Calculated properties

We ran r²SCAN on tetragonal BaGaInS$_4$ (space group P4/nbm, tetragonal) and found that its volume is 27 Å3/atom.

We ran HSE on MgPb4S5 (space group R-3m) and found that its volume is 25 Å3/atom.

When tetragonal Y$_3$PdZn$_2$ (space group P4/mmm, tetragonal) is calculated with HSE, the volume is 23 Å3/atom.

When YMnFeSi2 (space group I-4m2) is calculated with r²SCAN (remark: doubtful), the volume is 15 Å3/atom.

When monoclinic MgNbVO$_2$F$_8$ (space group Cm, monoclinic) is calculated with LDA+U, the volume is 14 Å3/atom.

We ran PET-OMat-S (machine-learned potential) on orthorhombic ordered Mg$_{0.25}$Hg$_{0.75}$S$_{0.5}$Se$_{0.5}$ (space group Fmm2, orthorhombic) and found that its volume is 28 Å3/atom.

We ran PET-OMAD-S (machine-learned potential) on MgRh3B (space group P63/mmc) and found that its volume is 13 Å3/atom.

When monoclinic ordered ZnS$_{0.25}$Se$_{0.75}$ (space group Cm, monoclinic) is calculated with MACE-MPA-0 (machine-learned potential), the volume is 23 Å3/atom.

We ran PET-MAD-S 1.6 (machine-learned potential) on tetragonal NbSiBi (space group P4/nmm, tetragonal) and found that its volume is 20 Å3/atom.

We ran rVV10 on Au2Tl2I3Br5 (space group P1) (-1.5% biaxial strain in the (001) plane) and found that its volume is 35 Å3/atom.

We ran GGA-PBEsol on BaPb2SnTe4 (space group P4/mmm) and found that its volume is 35 Å3/atom.

When tetragonal Ba$_2$TaSnO$_6$ (space group P4/mmm, tetragonal) is calculated with HSE, the volume is 14 Å3/atom.

When orthorhombic WNi$_2$ (space group Cmcm, orthorhombic) is calculated with r²SCAN, the volume is 12 Å3/atom.

When rhombohedral ordered In$_{0.125}$Ga$_{0.375}$Al$_{0.5}$P (space group R3m, rhombohedral) is calculated with GFN1-xTB (tight binding), the volume is 22 Å3/atom.

We ran LDA on orthorhombic Zr$_2$CN (space group Pnnm, orthorhombic) and found that its volume is 12 Å3/atom.

We ran LDA on monoclinic PbSi$_2$CGe$_2$ (space group Cm, monoclinic) and found that its volume is 19 Å3/atom.